tetragonal MgNiCr4S8 [I-4m2] by r2SCAN meta-GGA → magnetization M 0.71 Bohr magnetons per atom